Computed values

[r2SCAN+rVV10] hydroxylated monoclinic HfO2(-111), with 2.3 terminal OH and 2.3 bridging OH per nm², reaction MoOCl4 → MoOCl3* + Cl*, 1.31 nm² cell (remark: not checked against measurements; other bonds change too): adsorbed-product state energy with respect to the isolated reactants = -2.80 eV
[HSE06-D3(BJ)//r2SCAN+rVV10] amorphous SiO2 with 4.1 OH per nm², reaction [C10H22Si]H* + RuO4 → [C10H22Si]ORuO2(OH)* at a full inhibitor layer of (dimethylamino)dimethyl(octyl)silane (bound by SiMe2(nOct)(NMe2) + H* → SiC10H23* + C2H7N; 2.8 per nm²), 1.45 nm² cell (remark: not checked against measurements; one patch of a glass that a learned potential made; the reference layer relaxed to a lower form; the slab has a lower form): adsorbed-product state energy with respect to the isolated reactants = -1.97 eV
[rev-vdW-DF2//r2SCAN+rVV10] clean TiN(100), reaction [CH3O3S]* + Ru(tmm)(CO)3 → [CH3O3S]Ru(tmm)(CO)2* + CO (Ru(tmm)(CO)3 = tricarbonyl(trimethylenemethane)ruthenium) at a full inhibitor layer of methanesulfonic acid (bound by MeSO3H → CH3SO3* + ½ H2; 5.6 per nm²), less one molecule per cell,, 1.78 nm² supercell (remark: not checked against measurements; its electronic state is in doubt): adsorbed-product state energy with respect to the isolated reactants = 0.34 eV
[r2SCAN+rVV10] clean Ru(0001), reaction C8H17S* → C8H17* + S* at a full inhibitor layer of 1-octanethiol (bound by OctSH → C8H17S* + ½ H2; 5.7 per nm²), 1.57 nm² supercell (remark: this method missed its lab check on layers' densities and losses; the products may lie far above their lowest places): heat of reaction at the DFT energy level (ΔE), to adsorbed products = 0.49 eV